With RPBE on r²SCAN+rVV10 geometries, we obtain for (001)-oriented polar orthorhombic Hf0.5Zr0.5O2 (space group Pca2_1) between short-circuited titanium-terminated TiN(111) electrodes (8 cation planes thick, ordered alloy, rock-salt TiN strained to fit the film, abrupt single-domain model, polarization counted from cubic fluorite, with 1/2 N added for each outermost cation at its top interface, polarized away from the top interface) (remark: the same calculation in HSE06 missed its lab check; the film became distorted at an interface) a Schottky barrier for electrons Φ_Bn (P toward the contact) of 0.30 eV.

Calculations on (001)-oriented polar orthorhombic ZrO2 (space group Pca2_1) between short-circuited titanium-terminated TiN(111) electrodes (8 cation planes thick, rock-salt TiN strained to fit the film, abrupt single-domain model, polarization counted from cubic fluorite, with 1/2 H added for each outermost cation at its top interface, polarized toward the top interface) with RPBE on r²SCAN+rVV10 geometries (remark: the same calculation in HSE06 missed its lab check) yield a Schottky barrier for electrons Φ_Bn (P away from the contact) of 0.80 eV, a Schottky barrier for electrons Φ_Bn (P toward the contact) of 0.55 eV, a hole barrier Φ_h at the interface with negative bound polarization charge of 3.16 eV and a hole Schottky barrier height with polarization pointing toward the interface of 3.40 eV.

With PBEsol on r²SCAN+rVV10 geometries, we obtain for a zero-bias MIM junction of FE Hf0.5Zr0.5O2(001) (Pca2_1) with W(110) on both sides (8 cation planes thick, ordered alloy, bcc W strained to fit the film, single domain, polarization counted from cubic fluorite, with Ga in place of all the outermost cations and 1/2 O removed for each outermost cation at its top interface, polarized toward the top interface) (remark: the same calculation in HSE06 missed its lab check; an interface reacted) a Schottky barrier for electrons Φ_Bn (P away from the contact) of 1.31 eV, a Schottky barrier for electrons Φ_Bn (P toward the contact) of 1.63 eV, a hole barrier Φ_h at the interface with negative bound polarization charge of 2.72 eV and a hole Schottky barrier height with polarization pointing toward the interface of 2.40 eV.

With TASK on r²SCAN+rVV10 geometries, we obtain for a tetragonal BaTiO3(001) thin film (space group P4mm) with platinum (001) top and bottom electrodes shorted together (17 cation planes thick, ending in TiO2, fcc Pt strained to fit the film, abrupt single-domain model, with Sn in place of all the outermost cations at its top interface, polarized toward the top interface, reached by spontaneous reversal from the opposite polarity) (remark: the same calculation in HSE06 missed its lab check) a Schottky barrier for electrons Φ_Bn (P away from the contact) of 0.64 eV, a Schottky barrier for electrons Φ_Bn (P toward the contact) of 1.86 eV, a hole barrier Φ_h at the interface with negative bound polarization charge of 2.01 eV and a hole Schottky barrier height with polarization pointing toward the interface of 0.78 eV.